1. Ag$_3$SbTe$_3$ [R3c, rhombohedral]: r2SCAN+rVV10 volume per atom 28.5 Å^3/atom
2. cubic perovskite CsPbF$_3$: DFT-HSE06 formation energy per atom -2.55 eV/atom
3. CaAlSiH [P3m1]: DFT-r2SCAN electronic contribution to the dielectric constant from r2SCAN 12.08
4. Rb$_2$BaCrI$_6$ [P2$_1$/c, monoclinic]: r2SCAN+rVV10 (remark: the magnetic order is undecided) magnetic moment per atom 0.40 Bohr magnetons per atom